crystal  case  method  remark  average N adsorption energy referenced to gaseous NH3 less 3/2 H2, negative if exothermic [eV]
layer of atomic N on the Si-terminated tetragonal WSi2(112) surface  9.7 N atoms/nm²  rev-vdW-DF2  this method missed its lab check on pure metals; the layer reconstructs the surface, and other reconstructions may be lower; metastable, as a structure with one of the layer's atoms under the surface lies lower  0.03
layer of atomic N on the ferromagnetic Co(0001) surface  4.2 N atoms/nm²  r²SCAN+rVV10 on rescaled rev-vdW-DF2 geometries  the same calculation in rev-vdW-DF2 missed its lab check on pure metals  0.87
a layer of atomic N on the Cu(100) surface  10.2 N atoms/nm²  BEEF-vdW on rescaled rev-vdW-DF2 geometries  the same calculation in rev-vdW-DF2 missed its lab check on pure metals; metastable, as a structure with two adatoms bonded lies lower  2.16
layer of atomic N on the Rh(100) surface  10.4 N atoms/nm²  RPBE on rescaled rev-vdW-DF2 geometries  the same calculation in rev-vdW-DF2 missed its lab check on pure metals; metastable, as a structure with two adatoms bonded lies lower  1.18